Calculated properties

Crystal & Symmetry & Case & Theory & Remark & Defect formation energy [eV] \\
\hline
Sr$_{2}$Bi$_{2}$O$_{2}$Se$_{3}$ & C2/m & neutral vacant Sr site (VSr), strontium-rich environment & DFT-r2SCAN & - & 6.94 \\
SrPt$_{3}$Al$_{2}$ & P6/mmm & neutral vacant Al site (VAl), aluminum-rich environment & DFT-r2SCAN & - & 2.38 \\
triclinic bismuth tantalate & - & neutral vacant Bi site (VBi), 2i site at (0.27, 0.12, 0.88), Bi-rich conditions & DFT-r2SCAN & - & 6.30 \\
Hf$_{2}$Ni$_{12}$P$_{7}$ & P-6 & neutral vacant Ni site (VNi), Wyckoff position 3k (0.54, 0.11, 0.5), Ni-rich limit & DFT-r2SCAN & - & 0.48 \\
Sr$_{2}$Mg$_{12}$Zn$_{7}$ & P-6 & neutral vacant Zn site (VZn), at the 1e position (2/3, 1/3, 0) under zinc-rich conditions & DFT-r2SCAN & - & 0.28 \\
ZrSnTe & P4/nmm & neutral vacant Sn site (VSn), tin-rich environment & DFT-r2SCAN & - & 0.95 \\
rhombohedral LaAlO3 & R-3c & neutral La vacancy, La-rich & DFT-r2SCAN & - & 13.49 \\
zinc dicyanamide (ZnC$_{4}$N$_{6}$) & Pnma & neutral vacant C site (VC), Wyckoff 4c, x = 0.06, y = 0.25, z = 0.48, carbon-rich & r2SCAN+rVV10 & - & 0.59 \\
D1a WNi$_{4}$ & - & neutral vacant Ni site (VNi), nickel-rich environment & DFT-r2SCAN & - & 1.87 \\
rhombohedral lanthanum gallate & R-3c & neutral vacant La site (VLa), lanthanum-rich environment & DFT-r2SCAN & - & 13.65 \\
Pt$_{2}$B & P6$_{3}$/mmc & neutral vacant Pt site (VPt), platinum-rich environment & DFT-r2SCAN & Another defect let the crystal relax to a form that is 26 meV per atom lower, so the crystal is unstable at 0 K, and these numbers are for the undistorted form & 1.03 \\
GeAs$_{4}$Te$_{7}$ & P-3m1 & neutral vacant Te site (VTe), 1b site (0, 0, 0.5), under Te-rich conditions & r2SCAN+rVV10 & - & 1.01 \\
MoSn$_{2}$ & P6$_{2}$22 & neutral vacant Mo site (VMo), Wyckoff 3c, x = 0.5, y = 0, z = 0, molybdenum-rich & DFT-r2SCAN & - & 0.82 \\
Sr$_{3}$AlSb$_{3}$ & Cmce & neutral vacant Sr site (VSr), Wyckoff site 8f, x = 0, y = 0.19, z = 0.15, Sr-rich chemical potential & r2SCAN+rVV10 & - & 4.23 \\
ZrNiH$_{3}$ & Cmcm & neutral vacant Ni site (VNi), nickel-rich environment & DFT-r2SCAN & - & 1.14 \\
Ta2O5 & Pbam & neutral O vacancy, site 2a at 0 0 0, O-rich & DFT-r2SCAN & Another defect let the crystal relax to a form that is 4 meV per atom lower, so the crystal is unstable at 0 K, and these numbers are for the undistorted form & 6.42 \\
BaBAsO$_{5}$ & P3$_{1}$21 & neutral vacant B site (VB), boron-rich environment & DFT-r2SCAN & - & 8.81 \\
Ag$_{3}$In(PO$_{4}$)$_{2}$ & C2/m & neutral vacant O site (VO), 4i site at (0.24, 0, 0.11), O-rich conditions & DFT-r2SCAN & Another defect let the crystal relax to a form that is 3 meV per atom lower, so the crystal is unstable at 0 K & 3.45 \\
CoCO3 & R-3c & neutral C vacancy, C-rich & r2SCAN+U & - & 6.84 \\
Hf$_{5}$Ge$_{3}$ & P6$_{3}$/mcm & neutral vacant Hf site (VHf), 4d (1/3, 2/3, z) with z = 0, Hf-rich chemical potentials & DFT-r2SCAN & - & 1.89 \\
Heusler Co2TiAl & Fm-3m & neutral Al vacancy, Al-rich & DFT-r2SCAN & ends as Co on Al's site beside a vacancy of Co & 3.58 \\
Cu$_{6}$ZnO$_{8}$ & Fm-3m & neutral vacant Cu site (VCu), copper-rich environment & DFT-r2SCAN & - & 2.82 \\